Simulation summary

With DFT-r2SCAN, we obtain for a Ge_{Ga} center in zinc-blende GaAs (charge state +1) a germanium–arsenic distance for the 4 closest arsenic neighbors of 2.46 Å and a force constant k of the Ge–As stretch (4 nearest As atoms) of 6.2 eV/Å².